First-principles data

crystal, space group, functional, remark, mixing energy relative to BaO and MgO in the P63/mmc structure [meV per atom]
BaMgO2, Pmma, PET-OMat-S (machine-learned potential), doubtful: the cell and its end members may not have kept one structure, 503.7